Formula & Symmetry & Theory & Remark & Highest zone-center phonon [cm⁻¹] \\
\hline
Hg3SeTe2 & P3m1 & PET-MAD-S 1.6 (machine-learned potential) & without LO-TO splitting & 158 \\